1. interfacial Si dangling bond (O₂Si back-bonds) at the Si(111)/SiO2 interface, 1.4 Å into the amorphous SiO2 from interface 1, total charge 0, reaction: Si• + HCl → Si-Cl + H: LC-ωPBE (remark: one path at one site in one model; an end point may not be fully relaxed; not checked against measurements) reaction energy from separated reactants to separated products -0.10 eV
2. Si dangling bond with mixed Ge/O/Si backbonding near the interface of a HfO2/SiO2 stack on Si0.5Ge0.5(001) pseudomorphic to Si, 0.7 Å into the Si0.5Ge0.5 from interface 1, the upper (001) face of Si0.5Ge0.5 against SiO2, total charge 0, reaction: Si• + HF → Si-F + H: RPBE (remark: one path at one site in one model; not checked against measurements) reaction energy from separated reactants to separated products 0.30 eV
3. interface between Si4O5N2 and Si(001), Si dangling bond (backed by three Si, a model of the Pb1 centre) near the interface, 1.0 Å into the Si from interface 2, total charge 0, reaction: Si• + H2 → Si-H + H: RPBE (remark: one path at one site in one model; the same calculation in HSE06 missed its lab check) reaction energy from separated reactants to separated products 1.47 eV
4. Si DB with Si_2O backbonding near the HfSiO4/Si(001) interface, 0.6 Å into the Si from interface 2, the lower (001) face of Si against HfSiO4, total charge 0, reaction: Si• + H2 → Si-H + H: DFT-HSE06 (remark: one path at one site in one model; this method missed its lab check) reaction energy from separated reactants to separated products 1.04 eV
5. Ge dangling bond backed by two Si and one Ge near the interface of SiO2 on relaxed Si0.5Ge0.5(001), 0.9 Å into the Si0.5Ge0.5 from interface 1, total charge 0, reaction: Ge• + HF → Ge-F + H: LC-ωPBE (remark: one path at one site in one model; not checked against measurements) reaction energy from separated reactants to separated products 0.91 eV
6. In dangling bond (back-bonded to two P and one O) near the Al2O3/In-terminated InP(001) interface, 0.4 Å into the InP from interface 2, the lower cation-terminated (001) face of InP against Al2O3, total charge 0, reaction: In• + HCl → In-Cl + H: RPBE (remark: one path at one site in one model; may include a change elsewhere in the stack; not checked against measurements) reaction energy from separated reactants to separated products 1.47 eV
7. a Ga dangling bond (backed by three N) near the interface of HfO2 on GaN(0001), 0.7 Å into the GaN from interface 1, the Ga face, (0001), of GaN against HfO2, total charge 0, reaction: Ga• + HF → Ga-F + H: r²SCAN+rVV10 (remark: one path at one site in one model; not checked against measurements) reaction energy from separated reactants to separated products -0.04 eV